First-principles data

compound  method  shortest bond from adsorbate Si to surface Rh [Å]
Rh(111) slab with adsorbed atomic Si  rev-vdW-DF2  2.31